SrCa4CdSe6 [C2/m]; hybrid DFT (HSE06) (remark: doubtful: it includes the strain energy of another functional's geometry); ΔH$_{mix}$ relative to SrCa$_5$Se$_6$ (C2/m) and SrCd$_5$Se$_6$ (C2/m): 13.62 meV atom⁻¹